Simulation summary

Compound, Space group, Method, Result
YLa3As4, Cmmm, r2SCAN+rVV10, 4p-projected electron count per As site in the occupied bands 4.0; occupied As 4p band center relative to the Fermi level -1.73 eV
MnTl3O6, R-3, r2SCAN, 6s-projected electron count per Tl site in the occupied bands 0.9; occupied Tl 6s band center relative to the Fermi level -6.76 eV; 6p-projected electron count per Tl site in the occupied bands 0.7; occupied Tl 6p band center relative to the Fermi level -4.72 eV; 3d-projected electron count per Mn site in the occupied bands 4.9; occupied Mn 3d band center relative to the Fermi level -4.07 eV
CuPd4La2P3, P-4m2, r2SCAN, 5d-projected electron count per La site in the occupied bands 2.2; occupied La 5d band center relative to the Fermi level -2.86 eV; 4f-projected electron count per La site in the occupied bands 0.2; occupied La 4f band center relative to the Fermi level -2.23 eV; 4d-projected electron count per Pd site in the occupied bands 9.2; occupied Pd 4d band center relative to the Fermi level -3.68 eV
FeNi9Ga2, P4/mmm, r2SCAN, 3d-projected electron count per Fe site in the occupied bands 6.6; occupied Fe 3d band center relative to the Fermi level -3.65 eV; 3d-projected electron count per Ni site in the occupied bands 8.8; occupied Ni 3d band center relative to the Fermi level -2.14 eV; 4s-projected electron count per Ga site in the occupied bands 1.3; occupied Ga 4s band center relative to the Fermi level -7.51 eV
Sn2AlBa2F11, P32, r2SCAN, 5p-projected electron count per Ba site in the occupied bands 5.9; DOS-weighted average of E − E_VBM over occupied Ba 5p states -10.81 eV; 3p-projected electron count per Al site in the occupied bands 0.5; DOS-weighted average of E − E_VBM over occupied Al 3p states -4.95 eV; 5s-projected electron count per Sn site in the occupied bands 1.6; DOS-weighted average of E − E_VBM over occupied Sn 5s states -2.95 eV
C18H15F3O2S2, P-1, r2SCAN+rVV10, 3p-projected electron count per S site in the occupied bands 3.9; DOS-weighted average of E − E_VBM over occupied S 3p states -2.73 eV; 2p-projected electron count per F site in the occupied bands 5.1; DOS-weighted average of E − E_VBM over occupied F 2p states -6.37 eV
MnMoTa2, Fm-3m, r2SCAN, 5d-projected electron count per Ta site in the occupied bands 3.9; occupied Ta 5d band center relative to the Fermi level -2.30 eV; 4d-projected electron count per Mo site in the occupied bands 5.5; occupied Mo 4d band center relative to the Fermi level -2.19 eV; 3d-projected electron count per Mn site in the occupied bands 5.9; occupied Mn 3d band center relative to the Fermi level -1.58 eV
Rh5Nb, Cmmm, r2SCAN, 4d-projected electron count per Nb site in the occupied bands 4.0; occupied Nb 4d band center relative to the Fermi level -3.22 eV; 4d-projected electron count per Rh site in the occupied bands 8.2; occupied Rh 4d band center relative to the Fermi level -2.92 eV
HfHg3O2F6, R-3m, r2SCAN+rVV10, 5d-projected electron count per Hg site in the occupied bands 9.8; DOS-weighted average of E − E_VBM over occupied Hg 5d states -4.90 eV; 5d-projected electron count per Hf site in the occupied bands 1.5; DOS-weighted average of E − E_VBM over occupied Hf 5d states -5.25 eV; 2p-projected electron count per O site in the occupied bands 5.1; DOS-weighted average of E − E_VBM over occupied O 2p states -2.31 eV
Co6Nb2Ta5, R-3m, r2SCAN, 5d-projected electron count per Ta site in the occupied bands 4.1; occupied Ta 5d band center relative to the Fermi level -2.52 eV; 4d-projected electron count per Nb site in the occupied bands 4.4; occupied Nb 4d band center relative to the Fermi level -2.43 eV; 3d-projected electron count per Co site in the occupied bands 7.8; occupied Co 3d band center relative to the Fermi level -2.18 eV
Co6Y12Sb, Im-3, r2SCAN, 5p-projected electron count per Sb site in the occupied bands 3.9; occupied Sb 5p band center relative to the Fermi level -3.09 eV
alpha-PbO2-type GeO2, -, r2SCAN, 4s-projected electron count per Ge site in the occupied bands 0.6; DOS-weighted average of E − E_VBM over occupied Ge 4s states -8.14 eV; 4p-projected electron count per Ge site in the occupied bands 1.0; DOS-weighted average of E − E_VBM over occupied Ge 4p states -4.91 eV; 2p-projected electron count per O site in the occupied bands 5.0; DOS-weighted average of E − E_VBM over occupied O 2p states -2.99 eV